Calculated properties

orthorhombic GeSe by MS2 => me* 0.23 m_0
Sr₂ZrTiO₆ in #25 by DFT-PBE => me* 0.81 m_0
MgCdSn2O6 in R3, -1% uniaxial strain along [1-100] by DFT-PBEsol => me* 0.23 m_0
In2B3N3P2 in Cm by DFT-PBE (remark: doubtful) => me* 0.48 m_0
Y₂Si₃O₉ in #193 by DFT-PBE => me* 0.62 m_0
Mg₂CdO₃ in #12 by DFT (LDA) => me* 0.27 m_0
W3MoO12 in I4mm, at 12 GPa by RPBE (remark: doubtful) => me* 0.23 m_0
Nb2O5 in Pmm2, -1% biaxial strain in the (010) plane by DFT (LDA) => me* 0.52 m_0; vs experiment: unstrained Nb2O5 (phase not stated): electron mass 3 m_e (density-of-states)
Ba3ZrTi2O9 in Amm2 by r²SCAN+D3(BJ)-ATM (remark: doubtful: the result may have an error that comes from the set-up or the analysis) => me* 0.75 m_0
alpha-Bi₂SeO₅ in #39, (100) in-plane biaxial strain of -4.5% by rev-vdW-DF2 => me* 0.77 m_0
ordered Cd₀.₅Zn₀.₅S in #156, (0001) in-plane biaxial strain of +1% by DFT (LDA) => me* 0.14 m_0
ordered InSe₀.₇₅S₀.₂₅ in #160 by r²SCAN+D3(BJ) => me* 0.10 m_0